| Crystal | Symmetry | System | Theory | Remark | Result |
|---|---|---|---|---|---|
| orthorhombic Ru2V3W | Cmmm | - | HSE06 | - | density of states within about 0.4 eV of the Fermi level 0.714 states/eV per atom |
| Sc3Au2Ga4 | C2/m | Si substituting for Ga (next to 1 Au and 2 Ga), 1 in 16 | r2SCAN+rVV10 | - | density of states within about 0.4 eV of the Fermi level 0.429 states/eV per atom |
| cubic Ag7Pt | Fm-3m | neutral N_i center, cell size N_atoms = 32 | r2SCAN+SOC | - | density of states within about 0.4 eV of the Fermi level 0.270 states/eV per atom |
| L12 Pt3Ti | Pm-3m | Y_Pt center, 1 out of 24 | TM | - | density of states within about 0.4 eV of the Fermi level 0.686 states/eV per atom |
| orthorhombic Ca4In15Rh4Sn | Amm2 | - | r2SCAN+rVV10 | - | density of states within about 0.4 eV of the Fermi level 0.214 states/eV per atom |
| rhombohedral Mg2Pt3Si | R-3m | Cu_Mg center, 1 out of 8 | r2SCAN | - | density of states within about 0.4 eV of the Fermi level 0.239 states/eV per atom |
| trigonal C2SiTaTi2 | P-3m1 | - | PBEsol | - | density of states within about 0.4 eV of the Fermi level 0.273 states/eV per atom |
| monoclinic Cr3Rh4 | C2/m | Mn_Cr center (next to 5 Cr and 7 Rh), 16.7% Mn doping | AM05 | doubtful | density of states within about 0.4 eV of the Fermi level 1.204 states/eV per atom; spin polarisation near the Fermi level -2.09 %; net spin moment of the cell 0.931 μB; largest spin moment on one atom 2.114 μB |
| tetragonal Al2CuMo | P4/mmm | In_Al center, 25% In doping | mBEEF | - | density of states within about 0.4 eV of the Fermi level 0.414 states/eV per atom; spin polarisation near the Fermi level 18.04 %; net spin moment of the cell 1.169 μB; largest spin moment on one atom 0.517 μB |
| Ti6N5 | C2/m | neutral N vacancy (site 1 of 3), 33-atom cell | PBEsol | - | density of states within about 0.4 eV of the Fermi level 0.420 states/eV per atom |
| tetragonal TaV2W3 | P4/mmm | - | r2SCAN+D3(BJ)-ATM | - | density of states within about 0.4 eV of the Fermi level 0.795 states/eV per atom |
| tetragonal MoRuTaV | P4mm | - | HSE06 | - | density of states within about 0.4 eV of the Fermi level 0.298 states/eV per atom |
| D019 Ir3Mo | - | - | HSE12s+SOC | - | density of states within about 0.4 eV of the Fermi level 0.519 states/eV per atom |
| Pd3Se2 | R32 | neutral Se interstitial, 45-atom cell | MS-B86bl | - | density of states within about 0.4 eV of the Fermi level 0.427 states/eV per atom |
| rhombohedral GePd4Se8 | R-3m | - | HSE06 | - | density of states within about 0.4 eV of the Fermi level 0.367 states/eV per atom |
| hexagonal Mn3SiTi2 | P6_3/mmc | - | SOGGA | - | density of states within about 0.4 eV of the Fermi level 1.159 states/eV per atom |